Calculated properties

| formula | symmetry | system | observed | method | remark | result |
|---|---|---|---|---|---|---|
| Sn2Sr3Zn2 | C2/m | yttrium substituting for strontium (12-fold site), 1 out of 15 | - | DFT (r2SCAN) | - | density of states within about 0.4 eV of the Fermi level 0.423 states/eV per atom |
| AlCa2Ge3Pd4 | P-4m2 | indium substituting for aluminum, 1 out of 4 | - | hybrid DFT (HSE06) | - | density of states within about 0.4 eV of the Fermi level 0.401 states/eV per atom |
| Sc3NiIn2 | P4/mmm | - | - | WC | - | density of states within about 0.4 eV of the Fermi level 0.758 states/eV per atom |
| Ba2Ga3Al | Fmmm | - | - | hybrid DFT (HSE06) | - | density of states within about 0.4 eV of the Fermi level 0.471 states/eV per atom |
| ordered ScTiCu4In1.5Ga0.5 | I4/mmm | - | - | DFT (PBEsol) | - | density of states within about 0.4 eV of the Fermi level 0.608 states/eV per atom; spin polarisation near the Fermi level 12.95 %; largest spin moment on one atom 0.270 μB; energy of mixing from ScTiCu4In2 and ScTiCu4Ga2 in the P4/mmm structure 8.160 meV/atom |
| CaY3Zr2N6 | C2/m | - | - | DFT (PBEsol) | - | density of states within about 0.4 eV of the Fermi level 0.141 states/eV per atom; shear modulus (Hill average) 137.8 GPa; Young's modulus (Hill average) 332.0 GPa; Poisson's ratio (Hill average) 0.204; longitudinal speed of sound in a polycrystal 7.884 km/s; transverse speed of sound in a polycrystal 4.807 km/s |
| delta-Al3Pd2 | P-3m1 | copper substituting for aluminum (11-fold site), 5.56% Cu doping | - | hybrid DFT (HSE06) | - | density of states within about 0.4 eV of the Fermi level 0.230 states/eV per atom |
| Cu8Sb | I4/mmm | neutral copper vacancy (next to 11 Cu and 1 Sb), 27 atoms/cell | - | r²SCAN+SOC | - | density of states within about 0.4 eV of the Fermi level 0.304 states/eV per atom |
| L21 AlCo2Fe | - | antimony substituting for iron, 1 out of 8 | - | DFT (PBEsol) | doubtful | density of states within about 0.4 eV of the Fermi level 0.487 states/eV per atom; spin polarisation near the Fermi level -9.94 % |
| Al4Mo | Cm | - | - | optB88-vdW | - | density of states within about 0.4 eV of the Fermi level 0.364 states/eV per atom |
| NiAs-type AlAs | P63/mmc | Mg substituting for Al, 1 in 18 | - | DFT (r2SCAN) | - | density of states within about 0.4 eV of the Fermi level 0.255 states/eV per atom |
| BaIrPdIn2 | Cmme | Pb substituting for In (5-fold site), 1 in 12 | - | r²SCAN+SOC | - | density of states within about 0.4 eV of the Fermi level 0.555 states/eV per atom |
| Ge3Pu | Pm-3m | silicon substituting for germanium, 16.7% Si doping | - | DFT (PBEsol) | not the ground state | density of states within about 0.4 eV of the Fermi level 1.450 states/eV per atom; spin polarisation near the Fermi level 59.80 %; net spin moment of the cell 9.433 μB; largest spin moment on one atom 4.489 μB |
| L12 Pt3Zr | - | - | - | OFR2 | - | density of states within about 0.4 eV of the Fermi level 0.314 states/eV per atom |
| CMgSbSc2 | P4/mmm | neutral carbon interstitial, 30 atoms/cell | - | DFT (PBEsol) | - | density of states within about 0.4 eV of the Fermi level 0.369 states/eV per atom |
| Ni2SbSn | P-6m2 | neutral nickel vacancy, 32 atoms/cell | - | AM05 | - | density of states within about 0.4 eV of the Fermi level 0.514 states/eV per atom |
| NdRu2Si2 | I4/mmm | - | ordered moment = 3.23 μB (for Nd, amplitude of sine-wave modulation, below 26 K, neutron diffraction) | PBEsol+U | - | density of states within about 0.4 eV of the Fermi level 0.498 states/eV per atom; spin polarisation near the Fermi level -1.11 %; largest spin moment on one atom 3.021 μB |
| Eu2Mg4SiGe3 | Amm2 | - | - | DFT (r2SCAN) | - | density of states within about 0.4 eV of the Fermi level 0.850 states/eV per atom; spin polarisation near the Fermi level 74.59 %; largest spin moment on one atom 6.529 μB; energy of mixing from EuMg2Ge2 and EuMg2Si2 in the I4/mmm structure 1.302 meV/atom |
| NbRhRuSc | F-43m | neutral scandium-on-ruthenium antisite defect, 32 atoms/cell | - | DFT (PBEsol) | - | density of states within about 0.4 eV of the Fermi level 0.842 states/eV per atom |
| AuCu2Pd5 | I4/mmm | - | - | DFT (PBEsol) | - | density of states within about 0.4 eV of the Fermi level 0.913 states/eV per atom |
| Mn4NbW | F-43m | neutral nitrogen interstitial defect, 24 atoms/cell | - | DFT (r2SCAN) | - | density of states within about 0.4 eV of the Fermi level 0.951 states/eV per atom; spin polarisation near the Fermi level 24.83 %; net spin moment of the cell 25.58 μB; largest spin moment on one atom 2.473 μB |
| C3Ti2W2 | R3m | - | - | DFT (r2SCAN) | - | density of states within about 0.4 eV of the Fermi level 0.407 states/eV per atom |
| Al5Sc6Zn | Cmmm | - | - | DFT (LDA) | - | density of states within about 0.4 eV of the Fermi level 0.531 states/eV per atom |
| Pt4Si4Ti3 | C2/m | neutral platinum-on-titanium antisite defect (13-fold site), 33 atoms/cell | - | hybrid DFT (HSE06) | - | density of states within about 0.4 eV of the Fermi level 0.340 states/eV per atom |
| CuInHfO4 | Pmc21 | Ti substituting for Hf, 1 in 4 | - | hybrid DFT (HSE06) | - | density of states within about 0.4 eV of the Fermi level 0.060 states/eV per atom; spin polarisation near the Fermi level -55.03 %; net spin moment of the cell 0.389 μB; largest spin moment on one atom 0.160 μB |
| CsO6Te2 | Fd-3m | neutral hydrogen interstitial defect, 36 atoms/cell | - | DFT (r2SCAN) | doubtful: the cells may differ in a second way, such as a distortion that only some of them made, so their differences needn't come from the stated change | density of states within about 0.4 eV of the Fermi level 0.070 states/eV per atom |
| CHf2NZr2 | Cmmm | oxygen substituting for nitrogen, 1 out of 4 | - | hybrid DFT (HSE06) | - | density of states within about 0.4 eV of the Fermi level 0.369 states/eV per atom |
| MnO8RuSr4 | Cmmm | sulfur substituting for oxygen (next to 1 Mn), 1 out of 16 | - | TASK | not the ground state | density of states within about 0.4 eV of the Fermi level 0.110 states/eV per atom; net spin moment of the cell 13.36 μB; largest spin moment on one atom 3.551 μB |
| AuPt5 | P4/mmm | nickel substituting for platinum (site 3 of 3), 1 out of 20 | - | MS0 | - | density of states within about 0.4 eV of the Fermi level 1.200 states/eV per atom; spin polarisation near the Fermi level -3.85 %; net spin moment of the cell 2.248 μB; largest spin moment on one atom 1.285 μB |
| D022 NbPd3 | - | tin substituting for palladium (site 1 of 2), 1 out of 27 | - | DFT (r2SCAN) | - | density of states within about 0.4 eV of the Fermi level 0.483 states/eV per atom |
| ordered Hf0.5Zr1.5N | Amm2 | - | - | DFT (PBEsol) | - | density of states within about 0.4 eV of the Fermi level 0.501 states/eV per atom |
| CuP2Zr | P4/nmm | gold substituting for copper, 1 out of 8 | - | HISS | - | density of states within about 0.4 eV of the Fermi level 0.220 states/eV per atom |